Simulation summary

Calculations on RhNaSe₂ (R3m) with HSE06 yield an E_f of -0.90 eV per atom.

Calculations on AlGa₂BN₄ (P-42m) with B3PW91 yield a calculated min. direct gap of 4.655 eV.